Calculated properties

According to PBE0-D3(BJ), the gas-phase reaction Fe(C2Me2)(CO)4 → Fe(C2Me2)(CO)3 + CO (C2Me2: 2-butyne) (remark: this method missed its lab check) has a bond dissociation enthalpy (BDE) at 298 K of 76.5 kJ mol⁻¹ and a ΔS of reaction at T = 298 K and p = 1 bar of 164 J/(mol K). At the PBE0-D3(BJ)//ωB97X-D3(BJ) level, Hf(SH)3 → Hf(SH)2 + SH (gas phase) (remark: not checked against measurements) shows a ΔE_diss(0 K) of 3.99 eV. According to LC-ωPBE-D3(BJ)/SMD//B3LYP-D4, the reaction of HF with Si(OSiH3)(OH)2–OSiH3 (model compound for SiO2) that cleaves the Si–O linkage in aqueous solution (plus 2 explicit H2O, etchant conc. 1 M, proceeding associatively) (remark: this method missed its lab check; in ωB97M-V/SMD it lies below a neighboring minimum, so is no barrier from that side) has a relative Gibbs energy of TS2 (hydrogen transfer, 25 °C, separated reactants as zero) of 50.3 kJ mol⁻¹. At the HSE06 on r²SCAN geometries level, an O atom (bonded to 2 In and 1 Ga; to 3 In and 1 Ga without the defect; 2.23 Å from the defect) at an O vacancy (charge +2; the missing O was bonded to 2 In and 1 Zn; nearest metals Zn at 2.0 Å, In at 2.1 Å, In at 2.3 Å, Zn at 2.7 Å and Zn at 3.1 Å) in non-crystalline InGaZnO4 (remark: such values missed their lab check; a learned potential made the glass) shows an oxygen-17 quadrupolar coupling C_Q of 4.26 MHz. According to r²SCAN+rVV10, P21/c Hf0.5Zr0.5O2 (lattice-matched to the polar phase's (111) plane under +1% biaxial strain, own minimum-energy orientation, cation disorder from a single Hf16Zr16O64 SQS) (remark: not checked against measurements) has a shortest lattice parameter of the pseudocubic cell of 4.932 Å, an intermediate-length cell edge in the pseudocubic setting of 5.082 Å and a longest pseudocubic lattice constant of 5.299 Å. According to r2SCAN, GaN (P63mc) with Sn on 1.39% of the Ga sites (6.1×10²⁰ cm⁻³) (periodic array of neutral dopants, at the undoped r2SCAN lattice, no spin-orbit coupling) (remark: not checked against measurements) has a carrier group velocity at the Fermi surface divided by that of the pristine host band, corrected for the array's zone folding of 0.95, an unfolded-band spectral weight at kF of 87 %, a fraction of the band's weight on tin at the Fermi surface of 4.5 % and a pre-doping band weight on the replaced atom at EF of 0.5 %. According to harmonic transition-state theory on r²SCAN+rVV10//rev-vdW-DF2, the reaction Ru(Me-amd)2* + H* → Ru(Me-amd)* + HMe-amd* on Ru/Si-terminated CsCl-type RuSi(110) (HMe-amd: N,N'-dimethylacetamidine, Me-amd: N,N'-dimethylacetamidinate) (remark: the same calculation in rev-vdW-DF2 missed its lab check on barriers; the barrier may be far too high, as the path may not begin at the reactant's lowest pose; DFT didn't follow the whole path) has a log10 of the forward rate coefficient in s⁻¹ per surface site at 200 °C, for unit coverages of the reactants of -11.1, a log10 of the forward rate coefficient in s⁻¹ per surface site at 300 °C, for unit coverages of the reactants of -7.0, a log10 of the forward rate coefficient in s⁻¹ per surface site at 400 °C, for unit coverages of the reactants of -4.1 and a log₁₀(k_−1/s⁻¹), reverse step, per site with θ = 1 for each reacting adsorbate, T = 300 °C of 0.5. At the HSE06 on r²SCAN geometries level, an In atom (bonded to 6 O; 3.93 Å from the defect) at an O vacancy holding one H (charge +1; as H on metal; the missing O was bonded to 1 In and 2 Ga; nearest metals Ga at 1.9 Å, Ga at 2.0 Å, In at 2.3 Å, In at 3.3 Å and Ga at 3.5 Å) in amorphous ternary oxide containing indium and gallium in a mole ratio of 1 to 2 (remark: such values missed their lab check, which had only other elements; a learned potential made the glass; the sign means little, as η is near 1) shows a ¹¹⁵In quadrupole coupling C_Q (eQV_zz/h) of -173 MHz. According to optB88-vdW//rev-vdW-DF2, the reaction Al(CH3)F2* → AlF2* + CH3* on Al-terminated γ-TiAl(110) (remark: the same calculation in rev-vdW-DF2 missed its lab check; only an estimate, as no saddle converged) has an Ea from the adsorbed reactant of 0.83 eV and a transition-state level on the energy profile, with the gas-phase reactant as zero of -1.09 eV. According to B2GP-PLYP-D3(BJ)//ωB97X-D3(BJ), gaseous MoF3Cl2⁻ (triplet, anion of: dichlorotrifluoromolybdenum) (remark: the singlet is spin-contaminated, so the true gap is probably about twice this) has a singlet–triplet splitting ΔEST (singlet minus triplet, no ZPE) of 0.37 eV. According to optB88-vdW//rev-vdW-DF2, the reaction CH3N(CH3)CH2CN(CH2)CH3* → CH3N(CH2)CCH2* + N(CH3)2* on Si-terminated NiSi2(111) (remark: not checked against measurements) has a ΔE_rxn (species adsorbed separately) of -0.53 eV. According to ωB97X-D3(BJ), the reactant complex of the gas-phase oxidative addition CoCp(CO) + CH3CH2I → Co(C2H5)CpI(CO) (triplet) has a ΔS with respect to the free reactants at 298 K and 1 bar of -154.1 J/(mol K), a Hirshfeld group charge Q of the atoms originating from the first reactant of -0.21 e and a summed atomic spin populations Σρ_spin of the reactant 1 fragment of 1.92. At the r2SCAN level, the Al vacancy (V_{Al}) in alpha-aluminum(III) oxide (total magnetization (μB): 3 for q = +2, 2 for q = +1) (remark: the same atoms are lower as another defect; the spin is unsure; such values missed their lab check) shows an effective phonon energy at charge +2, +2/+1 configuration coordinate of 47 meV, a Franck–Condon relaxation energy in charge state +1 after a vertical transition from charge state +2 of 0.86 eV, a Huang–Rhys factor in charge state +1, starting from the geometry of charge state +2 of 12, an effective phonon energy at charge +1, +2/+1 configuration coordinate of 57 meV and a FWHM at 0 K of the luminescence from electron capture by a centre of charge +2 of 0.57 eV. At the transition-state theory on r²SCAN+rVV10 level, the reaction Hf(NMe2)4 → C8H23HfN4* + H* (by C-H scission; Hf(NMe2)4 = tetrakis(dimethylamido)hafnium) at a full inhibitor layer of aniline (bound by aniline → C6H6N* + ½ H2; 2.0 per nm²) on clean tungsten (110) surface (1.48 nm² periodic slab, gas held at 10 Pa) (remark: not checked against measurements; assumes that the H is carried off; its electronic state is in doubt; with estimated vibrations) shows a log10(net TOF / s⁻¹) at 150 °C, without competing reactions of 0.3, a log10(net TOF / s⁻¹) at 250 °C, without competing reactions of -1.1 and a log10(net TOF / s⁻¹) at 350 °C, without competing reactions of -2.0. According to r²SCAN ΔSCF on r²SCAN+rVV10 geometries, a Cl atom (in Cl3Hf; bonded to Hf; Cl-Hf 2.35 Å; one of 2 alike) of the adsorbed product of the step O-H* + HfCl4 → O-HfCl3* + HCl on hydroxylated (001) surface of anatase TiO2 with 4.7 terminal OH groups per nm² (coverage = 0.78/nm2) (remark: not checked against measurements; the real surface's full reconstruction is left out; the product may have lower forms) has a ΔBE(Cl 2p3/2) vs. Cl bonded to Hf in HfCl4(g) of -2.33 eV, a ΔBE_initial(Cl 2p3/2) vs. Cl bonded to Hf in HfCl4(g) of -1.16 eV and a final-state contribution to the Cl 2p3/2 core-level shift relative to Cl bonded to Hf in gas-phase HfCl4 of -1.17 eV. At the transition-state theory on r²SCAN+rVV10 level, tetrakis(ethylmethylamido)hafnium adsorbed on a-SiO2 with an OH site density of 4.1 sites/nm² (1.45 nm² periodic slab, gas held at 10 Pa) (remark: not checked against measurements; one patch of a glass that a learned potential made; the slab has a lower form) shows a log10 θeq of the intact molecule at 250 °C, neglecting reactions of -4.9. According to PBEsol, perovskite CaTiO3 ((110) film at -2% biaxial strain, space group Pnma, pseudocubic axes a ≤ b) (remark: the same calculation in PBEsol on the r2SCAN+rVV10 structure missed its lab check) has a high-frequency dielectric constant along a of 6.25, a high-frequency dielectric constant along b of 6.25 and a high-frequency relative permittivity parallel to the c axis of 6.29. At the PBEsol level, diffusion of the O self-interstitial along the (110) twin boundary in monoclinic ZrO2 (charge -2) (remark: not checked against measurements; no finite-size charge correction; the two grains differ in potential) shows a migration energy along [001] of 0.49 eV, a migration barrier in the plane, perpendicular to [001] of 1.04 eV and an excess migration barrier over bulk for the easiest direction of 0.29 eV. At the RPBE//r²SCAN+rVV10 level, the reaction H* + H* → H2(g) (recombinative desorption) at neighbouring atoms of two dimers in one row (Ge-H and Ge-H) on otherwise clean 2×1 surface of fully strained Ge0.875Sn0.125(001) on Ge, in-plane strain −1.9% (2.56 nm² surface cell) (remark: r2SCAN+rVV10 missed its lab check on barriers; a state with two lone dangling bonds may have a lower, spin-polarized form; one random arrangement of the alloy) shows an activation barrier of 1.12 eV and an activation energy of the reverse reaction starting from the adsorbed products of 0.56 eV. At the TASK on r²SCAN+rVV10 geometries level, a zero-bias MIM junction of FE Hf0.5Zr0.5O2(001) (Pca2_1) with W(110) on both sides (8 cation planes thick, ordered alloy, bcc W strained to fit the film, abrupt single-domain model, polarization counted from cubic fluorite, with 1/2 O removed and 1/2 F added for each outermost cation at its top interface) (remark: not checked against measurements) shows a difference in average electron barrier height of the two interfaces (polarization up minus down) of 0.07 eV. At the ωB97M-V//ωB97X-D3(BJ) level, the gas-phase dissociation ZrCl3(NEt2) → ZrCl3 + NEt2 (remark: not checked against measurements) shows a ΔE_diss(0 K) of 3.84 eV. According to r²SCAN+rVV10, the reaction Si-H* + Hf(NMe2)4 → Si-NMe2* + HfH(NMe2)3 (Hf(NMe2)4 = tetrakis(dimethylamido)hafnium) on (0001)-oriented 4H-SiC whose topmost Si atoms each carry one chemisorbed H (0.98 nm² supercell) (remark: not checked against measurements; on the hexagonally stacked one of this polytype's two terraces; the gaseous product is hardly bound there) has a reaction energy to the adsorbed products, relative to the separated reactants of 1.27 eV. According to ωB97M-V//PBE0-D3(BJ), the gas-phase reaction SiF3CH3 → SiF3CH2 + H (remark: not checked against measurements) has a molar enthalpy of reaction at 298 K of 432.6 kJ mol⁻¹. At the r²SCAN + T-matrix level, interstitial O (O_{i}) in c-boron nitride (charge state +1, 1 unpaired electron) (remark: not checked against measurements; the defect's scattering is probably a little low; a weak resonance can come from the cell's size; leaves out scattering by the defect's spin or reorientation) shows a frequency of resonant phonon scattering of 10 THz. At the scalar-relativistic Hartree-Fock level, an isolated pair of neutral K and In atoms (lowest electronic state found, head-on collision, by centre-of-mass energy) (remark: not checked against measurements) shows a distance of closest approach r0 at E = 1 eV of 2.588 Å, a distance of closest approach r0 at E = 3 eV of 2.212 Å, a distance of closest approach r0 at E = 10 eV of 1.799 Å, a distance of closest approach r0 at E = 30 eV of 1.457 Å, a distance of closest approach r0 at E = 100 eV of 1.111 Å and a distance of closest approach r0 at E = 300 eV of 0.834 Å. At the r²SCAN-D4//ωB97X-D3(BJ) level, the gas-phase dissociative electron attachment e⁻ + Si(O)Me → SiO⁻ + CH3 (remark: not checked against measurements) shows a thermochemical threshold Eth(0 K) of 0.80 eV. According to LDA on r²SCAN+rVV10 geometries, a substrate-free HfO2 film with a thickness of 5 cation layers, cut parallel to the (111) plane of the polar Pca21 crystal (bulk P along [001], 4 surface oxygen per face per 45 Å² cell replaced, each by 2 fluorine atoms) (remark: not checked against measurements; includes the effect of the field from its faces' net charge) has a surface excess energy per unit area, averaged over the top and bottom surfaces and referenced to the crystal and free HF and H2O at 0 K of -0.954 J m-2, an energy with respect to the bulk monoclinic (P21/c) phase and isolated HF and H2O molecules at 0 K of -219.0 meV per cation and a ΔE per O → 2 F exchange vs. the bare slab (HF in, H2O out, negative if favorable) of -1.839 eV. At the r2SCAN level, an H atom (neighbours In at 1.86 Å (which has 5 O), In at 1.87 Å (5 O); nearest O at 2.40 and 2.54 Å) at interstitial H (charge -1; as H on metal; nearest metals In at 1.9 Å, In at 1.9 Å, In at 2.7 Å, In at 2.7 Å and In at 3.4 Å) in amorphous In2O3 (remark: such values missed their lab check, which had only other elements; a learned potential made the glass; usually not the lowest form at this charge; includes a lasting rearrangement of the glass) shows a C_Q (e²qQ/h) of ²H of 0.072 MHz and an EFG asymmetry parameter η of 0.09. At the LDA level, AlN (wurtzite), Ca content 16.7% and Zr content 16.7% of cation sites ((0001) film, +2% biaxial strain, one Al32Ca8Zr8N48 SQS) (remark: not checked against measurements) shows an ε⊥(0) relative to c at fixed strain of 10.93 and a static dielectric constant along c at fixed strain of 14.72. According to transition-state theory on PBEsol with r²SCAN+rVV10's prefactor, Pt/Pt(100), single adatom (remark: the same calculation in r2SCAN+rVV10 missed its lab check on barriers; the prefactor is assumed, and may be tenfold off) has a per-path rate constant for adatom exchange with a surface atom at 25 °C of 36000 s⁻¹, a per-path rate constant for adatom exchange with a surface atom at 100 °C of 1.3e+06 s⁻¹, a per-path rate constant for adatom exchange with a surface atom at 250 °C of 7.9e+07 s⁻¹ and a per-path rate constant for adatom exchange with a surface atom at 400 °C of 7.7e+08 s⁻¹. According to HSE06 on r²SCAN geometries, an O atom (bonded to 2 Ga and 2 Zn; 2.63 Å from the defect) at an O vacancy (charge 0; the missing O was bonded to 3 Ga; nearest metals Ga at 1.6 Å, Ga at 1.7 Å, Ga at 2.4 Å, Ga at 2.8 Å and Zn at 3.1 Å) in amorphous ternary oxide containing gallium and zinc in a mole ratio of 2 to 1 (remark: such values missed their lab check; a learned potential made the glass; includes a lasting rearrangement of the glass) has an oxygen-17 quadrupolar coupling C_Q of 3.42 MHz. According to RPBE//rev-vdW-DF2, SiF4* → SiF3* + F* on Mo(111) (remark: not checked against measurements) has a ΔE_rxn (species adsorbed separately) of -1.30 eV.